Simulation summary

compound	symmetry	system	theory	result
BaRuIrGe2 (100)	I-4m2, No. 119	d_slab = 17.1 Å	HISS	theoretical band gap 0.00 eV
Hf5In3	P63/mcm	neutral Hf vacancy (8-fold site), 32-atom cell	DFT-r2SCAN	mean outward shift of the defect site's first shell of neighbours -0.119 Å; largest shift of a host atom 0.132 Å